Simulation summary

crystal	symmetry	functional	result
TmFe3Si2	P6/mmm	r²SCAN	crystal density 7.76 g/cm^3; energy relative to competing phases 4 meV per atom; density of states at the Fermi energy 0.19 per eV per atom
La-Au compound LaAu$_{2}$	P6/mmm, #191	r²SCAN	crystal density 12.13 g/cm^3; energy relative to competing phases -49 meV per atom; cohesive energy of the solid 4.48 eV/atom; density of states at the Fermi energy 0.72 per eV per atom